Simulation summary

Crystal & Symmetry & Functional & Average volume per atom [Å^3/atom] \\
\hline
Al2Ca2Ni10Y3 & Imm2 & r2SCAN & 16 \\
TlBiMoO5 & C2/m & r2SCAN & 18 \\
CoHf2Pt5 & Amm2 & r2SCAN & 16 \\
Pd16Se7 & I-43m & HSE06 & 17 \\